{"formula": "tetragonal PtRh₄Mg₅", "sg": "P4/mmm, No. 123", "case": "(110) facet, 6.6 Å slab", "xc": "HSE06", "computed band gap [eV]": 0.00}
{"formula": "orthorhombic AgYSrSSe₂", "sg": "Cmcm, No. 63", "case": "(110) facet, 11.8 Å slab", "xc": "HSE03", "computed band gap [eV]": 2.37}
{"formula": "BaPt2Au3", "sg": "P6/mmm", "xc": "HSE06", "computed band gap [eV]": 0.00}
{"formula": "orthorhombic CuSc₃", "sg": "Pnma, No. 62", "case": "(100) facet, 9.2 Å slab", "xc": "HSE06", "computed band gap [eV]": 0.00}
{"formula": "monoclinic Cu₄NiCo", "sg": "Cm, No. 8", "case": "(010) facet, 4.9 Å slab", "xc": "HSE06", "computed band gap [eV]": 0.00}
{"formula": "monoclinic Pt₄VS₃Se₇", "sg": "Cm, No. 8", "case": "two-dimensional crystal, 2-layer-thick film", "xc": "r²SCAN", "remark": "doubtful: the gap is so narrow that the bands may be crossed or inverted", "computed band gap [eV]": 0.02}
{"formula": "tetragonal HgCdGeSiP₄", "sg": "I4̄, No. 82", "xc": "HSE06", "computed band gap [eV]": 1.79}
{"formula": "CdBe2SeS2", "sg": "Cc", "xc": "HSE06", "computed band gap [eV]": 3.57}
{"formula": "orthorhombic CoIr", "sg": "Pnma, No. 62", "case": "(010) facet, 8.4 Å slab", "xc": "HSE06", "computed band gap [eV]": 0.00}
{"formula": "orthorhombic Sn₆CuLa₂", "sg": "Amm2, No. 38", "case": "(010) facet, 6.7 Å slab", "xc": "HISS", "computed band gap [eV]": 0.00}
{"formula": "Ti₅Sb₃", "case": "(101)-oriented slab, thickness ≈ 7 Å, Nb substituted for the outermost Ti", "xc": "HSE06", "computed band gap [eV]": 0.00}
{"formula": "tetragonal Sn₂InY₂", "sg": "P4/mbm, No. 127", "case": "(100) facet, 3.9 Å slab", "xc": "HISS", "computed band gap [eV]": 0.00}
{"formula": "BaInGa2Ge", "sg": "C2", "case": "(100) surface, 9.7 Å film", "xc": "HISS+SOC", "computed band gap [eV]": 0.00}
{"formula": "trigonal In₂Ag₃Au₃", "sg": "P3m1, No. 156", "case": "(112̄0) facet, 4.4 Å slab", "xc": "PBEsol", "computed band gap [eV]": 0.00}
{"formula": "CoNiTe4", "sg": "C2/m", "case": "(010) surface, 3.8 Å film", "xc": "AM05", "computed band gap [eV]": 0.00}
{"formula": "monoclinic Hf₆B₃N₂", "sg": "C2/m, No. 12", "xc": "PBEsol", "computed band gap [eV]": 0.00}